Formula & Symmetry & Functional & Mean distance d$_{avg}$ of the 16 nearest atoms from the I site [Å] \\
\hline
SrN3I & P21/m & r2SCAN & 3.610 \\